DFT results

Within r2SCAN+rVV10//rev-vdW-DF2, the SiH3SiHSiH3–H bond-breaking step Si3H8* → SiH3SiHSiH3* + H* on Si-terminated t-MoSi2(112) with 4.0 N(CH3)2 nm⁻² preadsorbed (in-plane cell area 1.24 nm²) (remark: not checked against measurements) is found to have a ΔrE for separately adsorbed species of -0.15 eV.